DFT results

| Compound | Symmetry | Case | Method | Remark | Relative energy vs. I422 ordering [meV atom⁻¹] |
|---|---|---|---|---|---|
| ordered Cs$_{0.5}$Rb$_{0.5}$AgF$_3$ | P4/mmm | P4/mmm ordering, 33% unlike pairs | WC | doubtful: it includes the strain energy of another functional's geometry | -0.461 |